Simulation summary

WC predicts that H replacing N (HN) (next to 2 Hf and 4 Zr) in ordered Hf0.5Zr0.5N (P4/mmm, #123) (1 in 16) has a N(E) within ~0.4 eV of E_F of 0.300 states/eV per atom.